Calculated properties

When Ca5Te3 in P4/nmm is calculated with r2SCAN+rVV10, the formation energy is -1.40 eV atom⁻¹.